rev-vdW-DF2 predicts that MoTa (Fd$\bar{3}$m) has a bulk modulus K of 232 GPa. r²SCAN gives As$_{2}$NiZr$_{2}$ (P6$_{3}$/mmc) a bulk modulus K of 147 GPa.